crystal & symmetry & system & method & result \\
\hline
Ag2 Au2 Pd1 & No. 59 & 2 + 2 superlattice & HSE06 hybrid DFT & calculated E$_g$ 0.00 eV \\
Fe1 Ni1 Ta3 & No. 67 & 2 + 2 superlattice & PET-OMat-S (machine-learned potential) & bulk modulus B 185 GPa \\